We ran r2SCAN+D4 on In₂Sr₂O₅ (space group I4̄2m) and found that its ε_s is 11.0.